{"compound": "Ta4MoSi3C8", "space_group": "P3m1", "method": "PBEsol", "average DOS within approximately ±0.4 eV of the Fermi level [states/eV per atom]": 0.426}
{"compound": "BaAu3Ge (100)", "space_group": "I4mm", "system": "7.1 Å thick film", "method": "HSE06", "workfunction [eV]": 3.48}